DFT results

Calculations on TiMgO3 (space group I4/mcm) with DFT-LDA yield a formation energy of -3.29 eV per atom. In experiments on TiMgO3 (R-3), the formation enthalpy is -1576.2 kJ/mol. Calculations on Ni2CoCrB4 (space group Pm) with SevenNet-l3i5 (machine-learned potential) yield a formation energy of -0.33 eV per atom. With PET-OMat-S (machine-learned potential), we obtain for Mn3CoFe3 (space group Cm) a formation energy of 0.02 eV per atom. Calculations on Sn3S5Se (space group P3m1) with PBEsol+D3(BJ) (remark: doubtful: it includes the strain energy of another functional's geometry) yield a formation energy of -0.56 eV per atom. Calculations on AlFe2Mo (space group Fm-3m) with r2SCAN+rVV10 yield a formation energy of 0.01 eV per atom. Calculations on RuCoNi2Si8 (space group P4mm) with PET-OMat-S (machine-learned potential) yield a formation energy of -0.38 eV per atom. With PET-MAD-S 1.6 (machine-learned potential), we obtain for CuLi2N (space group P3m1) a formation energy of -0.25 eV per atom. Calculations on FeTiBi2O6 (space group Amm2) with GGA-PBE (remark: doubtful: it relaxed to a cell whose proportions differ from the given one's by over 8%) yield a formation energy of -1.68 eV per atom.